| compound | symmetry | case | functional | remark | result | experiment |
|---|---|---|---|---|---|---|
| NiTeS2 | R-3m | - | PBEsol+DMFT | - | long-time d-shell moment in the paramagnet (maximum over sites) 0.347 Bohr magnetons; largest instantaneous d-shell magnetic moment 1.150 Bohr magnetons; QP mass enhancement 1.377 | - |
| LaRuSn3 | I4mm | (100) surface, 7.1 Å film | GGA-PBEsol | - | theoretical E_g 0.00 eV | bulk LaRuSn3 (Pr3Rh4Sn13 type, Pm-3n): band gap 0 eV (a metal, no gap) |
| Rh3Ir | Pmmm | (110) facet, film thickness 10.9 Å | r²SCAN | - | WF 5.26 eV | - |
| InAl3AsSb3 | P1 | neutral As-on-Al antisite (site 1 of 3), 32-atom cell | r²SCANh | - | theoretical max. energy gap near E_F 0.733 eV; theoretical energy gap between occupied and unoccupied states 0.733 eV | - |
| Ni2PtFe3Mn2 | Pm | neutral antisite Fe on the Pt sublattice, pure-element reservoirs, 32-atom supercell | MACE-MPA-0 (machine-learned potential) | - | formation enthalpy 0.50 eV | - |
| chromium pentafluoride (CrF5) | Pbcm | Mn-on-Cr substitution, substitution level 1/4 | HSE | doubtful: it includes the strain energy of another functional's geometry | energy of substitution 2.17 eV | - |
| Hf2Y2N3 | C2/m | (001) facet, film thickness 16.4 Å | GGA-PBEsol | - | surface energy σ 1.88 J/m2 | - |
| SnLa5Ge2 | Fmmm | neutral vacant Sn site, pure-element reservoirs, 32-atom supercell | LDA | doubtful: it includes the strain energy of another functional's geometry | formation enthalpy 3.32 eV | - |
| In4IrBa | Pmma | Ga-on-In substitution (next to 2 Ir), substitution level 1/16 | HSE | - | energy of substitution -0.42 eV | - |
| TcSrO3 | C2/m | (100) facet, film thickness 12.2 Å | r²SCAN | - | mean nearest-neighbour (NN) spacing 1.996 angstrom; extent of the slab's atomic coordinates along the surface normal 9.889 angstrom; minimum nearest-neighbour distance 1.812 angstrom | - |
| SnAuBa | Imm2 | (100) facet, film thickness 9.9 Å | MS0 | doubtful: it includes the strain energy of another functional's geometry | surface energy σ 0.71 J/m2 | - |
| Sn4PSe3 | I4/mmm | (100) facet, film thickness 5.8 Å | GGA-PBEsol | - | surface energy σ 0.22 J/m2 | - |
| PtSn2Se6 | C2/m | Bi-on-Se substitution (next to 1 Pt and 2 Sn), substitution level 1/18 | MS1 | doubtful: it includes the strain energy of another functional's geometry | energy of substitution 1.50 eV | - |
| Be3CdZn3S7 | R3m | neutral Zn-on-Be antisite (site 1 of 3), 42-atom cell | r²SCAN+D4 | - | theoretical max. energy gap near E_F 2.408 eV; theoretical energy gap between occupied and unoccupied states 2.408 eV | - |
| K2ZnF4 | I4/mmm | (100) surface, 10.2 Å film | r²SCAN | - | theoretical E_g 4.84 eV | - |
| NbTa2VC4 | R-3m | (11-20) facet, film thickness 4.6 Å | GGA-PBEsol | - | density of electronic states g(E) within roughly 0.2 eV on either side of the Fermi level 0.599 states/eV per atom | - |
| Ga2PdPt3Y2 | P3m1 | neutral vacant Pt site (next to 3 Ga, 4 Pt and 4 Y), 32-atom supercell | HSE | - | density of electronic states g(E) within roughly 0.4 eV on either side of the Fermi level 0.435 states/eV per atom | - |
| Sn2NiPd | P-3m1 | - | r²SCAN | - | volume 18.5 Å3/atom | - |
| cubic calcium metasilicate perovskite | - | Sn-on-Si substitution, substitution level 1/8 | r²SCAN+rVV10 | doubtful: it includes the strain energy of another functional's geometry | energy of substitution 4.71 eV | - |
| Ni2Y2Te | P-6m2 | (11-20) facet, film thickness 4.0 Å | HSE | - | density of electronic states g(E) within roughly 0.2 eV on either side of the Fermi level 0.493 states/eV per atom | - |
| Al2InScN4 | C2/m | (010) facet, film thickness 4.6 Å | r²SCAN | - | mean nearest-neighbour (NN) spacing 2.038 angstrom; extent of the slab's atomic coordinates along the surface normal 3.508 angstrom; minimum nearest-neighbour distance 1.949 angstrom | - |
| Ga2BP3 | P3m1 | - | PET-OMat-S (machine-learned potential) | without LO-TO splitting | highest-frequency Γ mode without LO–TO splitting 711 cm⁻¹ | - |
| Y6BS5 | C2/m | - | r²SCAN | - | density of electronic states g(E) within roughly 0.4 eV on either side of the Fermi level 0.327 states/eV per atom | - |
| Pb12AuAgBa2 | I4/mmm | - | PET-OMAD-S (machine-learned potential) | - | polycrystalline transverse sound velocity 0.832 km s⁻¹; Debye temperature Θ_D from the average sound velocity 87.99 K | - |